Simulation summary

compound	system	theory	remark	Mo 3d5/2 binding energy (referenced to the Fermi level, calibrated to one measured line) [eV]	XPS chemical shift of Mo 3d5/2 from the substrate component [eV]
pristine molybdenum (110) substrate	surface Mo atom (bonded to H and 10 Mo, and to Si of the adsorbate; level with the adsorbate-free surface's top heavy atom; one of 3 alike) beside the adsorbed product of the step SiH4 → SiH3* + H*, surface coverage 0.89 nm⁻²	PBEsol ΔSCF on r2SCAN+rVV10 geometries	its lab check passed, but had no case like this; the product may have lower forms	227.64	-0.26